Simulation summary

crystal	space group	case	method	remark	result	experiment
ScRhPt₂	P4/mmm, no. 123	-	SOGGA	-	density of states within about 0.4 eV of the Fermi level 0.759 states/eV per atom	-
Nb₆VPd	I4/mmm, no. 139	tantalum-for-vanadium substitution, 1 of 4 replaced	HSE06	-	substitution energy -0.19 eV	-
Ba₂SrS₃	Immm, no. 71	-	PBEsol	-	bulk modulus 48 GPa	-
Ti2Co6B	Fm-3m	(111) surface, 8.4 Å film	r2SCAN	doubtful	magnetic moment 0.49 μB per atom	-
Pt₃Cu₄	R3m, no. 160	-	MEAM (force field)	-	volume 13.5 Å³ per atom	-
CoAl₃	P-3m1, no. 164	neutral cobalt vacancy defect, 36-atom supercell	r2SCAN	-	mean outward shift of the defect site's first shell of neighbours -0.076 Å; largest shift of a host atom 0.091 Å	-
Hf₂In₅	-	film with its surfaces parallel to the (100) planes, t ≈ 10 Å, outermost In atoms replaced with Tl	LDA	-	density of states within about 0.2 eV of the Fermi level 0.766 states/eV per atom	-
ZnMoF₆(11-20) surface	R-3, no. 148	film thickness 13.0 Å	HSE12s	-	calculated band gap 1.88 eV	-
YFeGe₂	R-3m, no. 166	-	HSE06	not the ground state	calculated band gap 0.00 eV	-
IrPb	Cmcm, no. 63	-	r2SCAN	-	density 15.72 g/cm³; mean distance to the nearest neighbour 2.782 Å; lattice constant a 4.147 Å; lattice constant b 7.187 Å; lattice constant c 5.663 Å; mean distance from Pb to its 6 nearest neighbours 2.782 Å	-
PtSbSe(11-20) surface	P3m1, no. 156	film thickness 7.8 Å	r2SCAN+SOC	-	density of states within about 0.2 eV of the Fermi level 0.294 states/eV per atom	-
RhCu₄Zn₅(110) surface	P4/mmm, no. 123	film thickness 4.2 Å	PBEsol	-	work function 4.66 eV	-
SrCaSeS₃	Aem2, no. 39	-	HSE06	-	volume 23.4 Å³ per atom	-
CuFeCoSn₂	Pmma, no. 51	-	vdW-DF2	-	volume 17.3 Å³ per atom	-
Y₂NbVSe₈	I-4, no. 82	-	HSE06	-	calculated band gap 1.00 eV	-
BaAuSbSe₃(010) surface	P2₁/m, no. 11	film thickness 4.1 Å	HSE06	-	calculated smallest direct gap 1.022 eV	-
K₂HSBr	P2₁/m, no. 11	barium-for-potassium substitution (7-fold site), 1 of 12 replaced	r2SCAN	doubtful: this method may have relaxed the cell to another structure than the given one	net spin moment of the cell 1 μB; largest spin moment on one atom 0.311 μB	-
ZrPt₇Ge₂(100) surface	I4/mmm, no. 139	film thickness 8.0 Å	HSE06	doubtful: it includes the strain energy of another functional's geometry	surface energy 1.81 J/m²	-
γ-Ni₂SiO₄	-	nitrogen-for-oxygen substitution, 1 of 16 replaced	r2SCAN+rVV10	-	net spin moment of the cell 15 μB; largest spin moment on one atom 1.680 μB	-
YNi₄ZnSn₂	R-3m, no. 166	-	HSE06	-	calculated band gap 0.00 eV	-
YAlO₃	Pmc2₁, no. 26	-	HSE06	-	calculated smallest direct gap 6.108 eV	-
Ti₄Pt₃	R-3, no. 148	hafnium-for-titanium substitution (site 2 of 3), 1 of 16 replaced	optB88-vdW	doubtful: it includes the strain energy of another functional's geometry	substitution energy 0.13 eV	-
CoPtNi₂(100) surface	I-4m2, no. 119	film thickness 7.2 Å	HSE06	doubtful: the run may have ended in a false, metastable or unconverged electronic or spin state	work function 4.17 eV	-
ZrTi₇Se₈	Cm, no. 8	-	GFN1-xTB (tight binding)	doubtful: it includes the strain energy of another functional's geometry	energy of mixing from TiSe and ZrSe in the Pnma structure -232.0 meV/atom	-
AgAlSe₂	R-3m, no. 166	neutral antisite selenium on the aluminum sublattice, 28-site supercell, all Δμ = 0 relative to the elemental phases	HSE06	doubtful: it includes the strain energy of another functional's geometry	formation energy 4.90 eV	-
TiNbCo₄Al₂	P-4m2, no. 115	-	r2SCAN+rVV10	-	density of states within about 0.4 eV of the Fermi level 0.766 states/eV per atom	-
Zn₂Cd₂STe₃	Cmm2, no. 35	-	PBE0	doubtful: it includes the strain energy of another functional's geometry	energy of mixing from Cd4STe3 and Zn4STe3 in the P-43m structure 11.12 meV/atom	-
AlN	Fm-3m, no. 225	-	HSE06	-	calculated widest gap near the Fermi level 6.067 eV; calculated gap between filled and empty levels 6.067 eV	AlN (P63mc): band gap 6.1 eV
Ni₄CuIn	F-43m, no. 216	-	HSEsol	not the ground state; doubtful	density of states within about 0.4 eV of the Fermi level 0.612 states/eV per atom	-
TaS₂	R-3m, no. 166	indium-for-tantalum substitution, with 14.3% indium	optB88-vdW	doubtful: the cells may differ in a second way, such as a distortion that only some of them made, so their differences needn't come from the stated change	density of states within about 0.4 eV of the Fermi level 0.350 states/eV per atom	-
Tl₂ZnF₄(100) surface	I4/mmm, no. 139	film thickness 8.2 Å	EV93	-	ionization energy 5.79 eV	-
MnNiSn(11-20) surface	P6₃/mmc, no. 194	film thickness 4.3 Å	r2SCAN+rVV10	-	density of states within about 0.2 eV of the Fermi level 0.684 states/eV per atom; spin polarisation near the Fermi level -28.13 %; largest spin moment on one atom 4.077 μB	-